Simulation summary

orthorhombic AlPb2NbO6 (Pmm2) by PBEsol → volume per atom 12.2 Å³ per atom
rhombohedral Ga2AlN3 (R3), +1.2% biaxial strain in the (0001) plane by PBE → relative change in the (0001) interplanar spacing -0.560 %
NbP (Fm-3m) by SevenNet-l3i5 (machine-learned potential) → G_H 38.05 GPa, aggregate Young's modulus Y (VRH) 105.3 GPa, relative energy vs. the I41md polymorph 272.3 meV/atom, Poisson's ratio from the Hill-averaged bulk and shear moduli 0.384
monoclinic SiO2 (C2/c), -1.5% uniaxial strain along [010] by HSE06 → calculated VBM–CBM gap 7.52 eV; vs observed: unstrained SiO2 (α-quartz, P3121): band gap 8.9 eV